| Compound | Symmetry | Case | Method | Remark | Result |
|---|---|---|---|---|---|
| BaBi3 | Pm-3m | - | r²SCAN | - | rms Fermi velocity 10.01 10⁵ m/s; ratio of the second-smallest to the smallest plasma frequency 1.0 |
| Cs2K8U5O20 | C2/m, #12 | - | r2SCAN+rVV10 | - | formation enthalpy -2.87 eV per atom |
| Nd4Cu3Sb4As4 | P-42m, #111 | - | PBEsol, Reuss's bound at 300 K | - | PBEsol Reuss bulk modulus KR at 300 K 76.2 GPa |
| K2TeSe2 | Cmc21, #36 | - | r2SCAN+rVV10 | - | minimum optical phonon frequency at q = 0 57 1/cm; highest zone-centre vibrational frequency including the LO shift 217 1/cm |
| KLiNb2O6 | R3, #146 | - | r2SCAN+rVV10 | - | density 4.43 g/cm^3; energy of cohesion 6.09 eV per atom |
| CaBr2O4 | C2/m, #12 | - | r²SCAN | - | density 3.93 g/cm^3; decomposition energy (negative if stable) 208 meV/atom; energy of cohesion 3.10 eV per atom |
| LuScW2N6 | R3, #146 | - | r2SCAN+rVV10 | - | V/N 11.7 Å³ per atom |
| LiIrBe2 | Fm-3m | - | r²SCAN | - | density 8.81 g/cm^3; decomposition energy (negative if stable) 67 meV/atom; energy of cohesion 4.47 eV per atom; DOS(EF) 0.23 per eV per atom |
| YPd2Au | P4/mmm | wavelength: 633, thickness: 10 | r2SCAN, for the best-conducting or the mean polarisation | - | ħω_p of the lowest plasmon (most conductive polarisation or polarisation average) 8.55 eV |
| NH4OF5 | C2, #5 | - | r²SCAN | - | net magnetization 0.00 μB per atom |
| YInP2 | P3m1, #156 | - | r2SCAN+rVV10 | - | V/N 24.7 Å³ per atom |
| SeIBr | Cm, #8 | - | r2SCAN+rVV10 | - | net magnetization 0.00 μB per atom |
| CaAlSiH | P4/nmm, #129 | - | r²SCAN | - | net magnetization 0.00 μB per atom |
| SrZnAl | Pnma, #62 | - | r²SCAN | - | solar absorption efficiency of a flat surface 42 %; −ε′/ε″ (300 nm) 0.97; optical reflectivity at a wavelength of 300 nm 60 %; light transmittance τv of a layer of thickness 10 nm under daylight illumination 21 % |
| CuSeCN | P63mc, #186 | - | r2SCAN+D4 | - | electron effective mass m* 0.97 mₑ |
| KNa2B3O6 | P21/c, #14 | - | r2SCAN, of the electrons alone, at long wavelengths | - | refractive index (RI) 1.528; birefringence magnitude 0.104 |
| SrSnAs | P4/nmm, #129 | - | r²SCAN | - | net magnetization 0.00 μB per atom |
| elpasolite Rb2KGaF6 | Fm-3m | - | r²SCAN | - | net magnetization 0.00 μB per atom |
| Rb2ZnSiTe4 | I-42m | - | r²SCAN | - | density 4.68 g/cm^3; decomposition energy (negative if stable) 7 meV/atom; energy of cohesion 2.84 eV per atom |
| NbNiB | Cmcm, #63 | - | r²SCAN | - | density 8.11 g/cm^3; energy of cohesion 6.35 eV per atom; DOS(EF) 0.41 per eV per atom |
| SrCaSi | P4/nmm | - | G0W0@r2SCAN (with r2SCAN's spin-orbit coupling added) | - | computed lowest direct G₀W₀ quasiparticle gap including SOC 1.15 eV; computed direct QP gap minus fundamental QP gap (G_0W_0, SOC included) 0.07 eV |
| Cs2MnVBr6 | Fm-3m, #225 | transition: Curie | r2SCAN+U+rVV10 fit to orders, Monte Carlo | - | TC (energy-mapping method) 46 K |
| K2CoH5 | P4/mmm, #123 | - | GGA-PBE | - | formation enthalpy -0.15 eV per atom |
| Ba3Ho4O9 | R32, #155 | - | r²SCAN | 4f moments left out | net magnetization 0.00 μB per atom |